Within LDA, Ba3SrO4 in Pm-3m (remark: doubtful: the cell and its end members may not have kept one structure) is found to have a SrO–BaO mixing energy (Fm-3m endmembers as reference) of 40.55 meV per atom.